DFT results

| formula | symmetry | method | V/N [Å^3/atom] |
|---|---|---|---|
| SrOsIrSe6 | P312, no. 149 | HSE06 | 22.7 |